When the Ag(i) defect in alpha-AlF3 is calculated with DD-RSH-CAM (remark: a lower state may be missing; the carriers may be the host's own; a charge may not be stable; a further charge may be stable; this method missed its lab check), the most positive stable charge state is 3 e. When the Nb(Sc) defect in cubic Sc2O3 (at the 8a Wyckoff position with 6 O nearest neighbours, average distance 2.12 Å) is calculated with DD-RSH-CAM, the most positive stable charge state is 2 e and the minimum stable charge q_min is -2 e. We ran r²SCAN with HSE06 band edges on the Nb(Al) defect in ordered Ga0.25Al0.75P [No. 215] (ordered phase of the alloy) and found that its most positive stable charge state is 2 e and its minimum stable charge q_min is 0.00 e. We ran r²SCAN with HSE06 band edges on the Au(i) defect in ordered Mg0.5Zn0.5O [No. 26] (ordered phase of the alloy) (remark: a lower state may be missing; a further charge may be stable) and found that its most positive stable charge state is 2 e and its minimum stable charge q_min is 0.00 e. When the Hf(La) defect in cubic La2O3 (at the 8a Wyckoff position with 6 O nearest neighbours, average distance 2.45 Å) is calculated with DD-RSH-CAM (remark: a lower state may be missing; this method missed its lab check), the most positive stable charge state is 1 e. We ran r²SCAN+rVV10 with HSE06 band edges on the K(Pb) defect in rock-salt PbS (remark: this method missed its lab check) and found that its most positive stable charge state is 0.00 e and its minimum stable charge q_min is -1 e. When the Fe(i) defect in rhombohedral Bi2Se3 [No. 166] is calculated with r²SCAN+rVV10 with HSE06 band edges (remark: a lower state may be missing; a further charge may be stable; this method missed its lab check), the most positive stable charge state is 3 e and the minimum stable charge q_min is 1 e. When the Si(i) defect in ordered AlSb0.125As0.875 [No. 216] (ordered phase of the alloy) is calculated with DD-RSH-CAM (remark: a lower state may be missing; a further charge may be stable; this method missed its lab check), the most positive stable charge state is 2 e and the minimum stable charge q_min is 0.00 e. When the As(Cd) defect in ordered Mg0.75Cd0.25Te [No. 215] (ordered phase of the alloy) is calculated with r²SCAN+rVV10 with HSE06 band edges (remark: a further charge may be stable), the most positive stable charge state is 1 e and the minimum stable charge q_min is -1 e. We ran HSE on the La(Mo) defect in 2H-MoTe2 [No. 194] (remark: not checked against measurements) and found that its most positive stable charge state is 0.00 e. When interstitial W in rhombohedral Bi2Te3 [R-3m] is calculated with HSE (remark: a lower state may be missing; a further charge may be stable; this method missed its lab check), the most positive stable charge state is 3 e and the minimum stable charge q_min is 0.00 e. We ran DD-RSH-CAM on the Cr(In) defect in ordered In0.25Al0.75P [No. 215] (ordered phase of the alloy) (remark: this method missed its lab check) and found that its most positive stable charge state is 1 e and its minimum stable charge q_min is -1 e. When interstitial N in GaAlSb2 [P-4m2] (an ordered alloy) is calculated with r²SCAN+rVV10 with HSE06 band edges (remark: a lower state may be missing; a charge may not be stable), the most positive stable charge state is 1 e. We ran r²SCAN with HSE06 band edges on the Ge(La) defect in rhombohedral LaAlO3 (remark: this method missed its lab check) and found that its most positive stable charge state is 1 e and its minimum stable charge q_min is -1 e. We ran r²SCAN with HSE06 band edges on the Si(i) defect in ordered Ga0.875Al0.125As [No. 216] (ordered phase of the alloy) (remark: a further charge may be stable; a charge may not be stable; a lower state may be missing; the guest may have taken a host atom's site) and found that its most positive stable charge state is 4 e. When Er on Sn's site in Zn2SnO4 [P4122] is calculated with HSE (remark: not checked against measurements), the most positive stable charge state is 1 e and the minimum stable charge q_min is -1 e. We ran DD-RSH-CAM on vanadium at the Al position in YAG (Y3Al5O12) [No. 230] (at the 16a Wyckoff position with 6 O nearest neighbours, average distance 1.92 Å) (remark: this method missed its lab check) and found that its most positive stable charge state is 2 e. When P on W's site in free-standing monolayer 2H-WSe2 is calculated with HSE, the maximum stable charge state is 1 e and the most negative thermodynamically stable charge is -1 e. When the Te(S) defect in zinc-blende CdS [No. 216] is calculated with DD-RSH-CAM, the most positive stable charge state is 2 e and the minimum stable charge q_min is 0.00 e. When the K(Ga) defect in GaSb is calculated with DD-RSH-CAM (remark: a further charge may be stable), the most positive stable charge state is 0.00 e and the minimum stable charge q_min is -2 e. When the Pt(Al) defect in ordered Sc0.125Al0.875N [No. 8] (ordered alloy, Wyckoff position 2a, coordinated by 4 N at an average distance of 1.91 Å) is calculated with HSE, the most positive stable charge state is 2 e and the minimum stable charge q_min is -3 e. When the As(S) defect in stibnite Sb2S3 (4c Wyckoff site, 3 Sb neighbors, mean distance 2.72 Å) is calculated with HSE (remark: a further charge may be stable; not checked against measurements), the most positive stable charge state is 5 e and the minimum stable charge q_min is -1 e. When the Sb(Se) defect in alpha-GeSe is calculated with DD-RSH-CAM (remark: a charge may not be stable; this method missed its lab check), the most positive stable charge state is 1 e. We ran r²SCAN with HSE06 band edges on the Au(i) defect in Dy2O3 [No. 206] (remark: a lower state may be missing; the carriers may be the host's own; a charge may not be stable; a further charge may be stable) and found that its most positive stable charge state is 4 e. We ran DD-RSH-CAM on the Au(i) defect in zircon-type HfSiO4 (remark: a further charge may be stable; a lower state may be missing; the carriers may be the host's own; this method missed its lab check) and found that its most positive stable charge state is 3 e and its minimum stable charge q_min is -1 e. We ran HSE on Sb on Zn's site in zinc-blende ZnS [F-43m] (remark: a charge may not be stable; a further charge may be stable) and found that its most positive stable charge state is 3 e. We ran r²SCAN with HSE06 band edges on C on O's site in tetragonal BaTiO3 [P4mm] (on the 2c site with 2 Ti neighbours at a mean 1.99 Å) (remark: the perfect host is probably unstable at 0 K) and found that its most positive stable charge state is 6 e. We ran HSE on the Ag(Li) defect in ferroelectric LiNbO3 (remark: a further charge may be stable) and found that its most positive stable charge state is 4 e and its minimum stable charge q_min is 0.00 e. When the Ba(In) defect in ordered In0.25Al0.75As [No. 215] (ordered phase of the alloy) is calculated with r²SCAN with HSE06 band edges (remark: this method missed its lab check), the most positive stable charge state is 1 e and the minimum stable charge q_min is -1 e. When the Au(Pb) defect in orthorhombic PbZrO3 (4h Wyckoff site, 8 O neighbours, mean distance 2.73 Å) is calculated with r²SCAN with HSE06 band edges (remark: this method missed its lab check), the most positive stable charge state is 3 e and the minimum stable charge q_min is -3 e. We ran HSE on the Mg(i) defect in ordered Ga0.75Al0.25P [No. 215] (ordered phase of the alloy) (remark: a further charge may be stable; a lower state may be missing; this method missed its lab check) and found that its most positive stable charge state is 2 e and its minimum stable charge q_min is 0.00 e. We ran r²SCAN with HSE06 band edges on Ge on Se's site in MgZn7Se8 [F-43m] (an ordered alloy, on the 16e site with 4 Zn neighbours at a mean 2.47 Å) (remark: a further charge may be stable) and found that its most positive stable charge state is 4 e and its minimum stable charge q_min is -2 e.